Computed values

formula  symmetry  functional  remark  result
Be6CH4Cl12  I-43m  r2SCAN+D3  -  heat of formation -1.35 eV/atom
tetragonal AgLa₂N₂I₂  #139  r2SCAN+rVV10  -  calculated density 6.40 g/cm³; E_hull (compound itself excluded from the hull) 262 meV atom⁻¹; cohesive energy (E_coh) 4.57 eV/atom; DOS at EF 0.08 per eV per atom
trigonal Ru₂WB₅  #164  r²SCAN  -  total magnetic moment per atom 0.00 Bohr magnetons per atom
orthorhombic cesium lead fluoride  #38  r2SCAN+rVV10  -  lowest zone-center optical phonon frequency -30 1/cm; frequency of the highest optical mode at the Γ point (LO–TO splitting included) 369 1/cm
tetragonal AlPbLiS₄  #82  r²SCAN  -  calculated density 3.62 g/cm³; E_hull (compound itself excluded from the hull) 178 meV atom⁻¹; cohesive energy (E_coh) 3.68 eV/atom
tetragonal CoCaSi  #129  r2SCAN+rVV10  -  V/N 18.0 A^3/atom
orthorhombic ZnTh₂Si₂  #71  r²SCAN  -  heat of formation -0.59 eV/atom
tetragonal ordered Na₀.₅Li₀.₅F  #115  r2SCAN+rVV10  -  calculated density 2.24 g/cm³; E_hull (compound itself excluded from the hull) 135 meV atom⁻¹; cohesive energy (E_coh) 4.09 eV/atom
trigonal Pb₂BaP₂  #164  r2SCAN+rVV10  without LO-TO splitting  highest optical phonon frequency at Γ 280 1/cm
tetragonal AlOsW  #129  r²SCAN  -  heat of formation -0.17 eV/atom
tetragonal VCuNa₂S₄  #111  r2SCAN+rVV10  -  heat of formation -0.98 eV/atom
LuCoNi3P2  Pmn21  PBEsol  -  heat of formation -0.89 eV/atom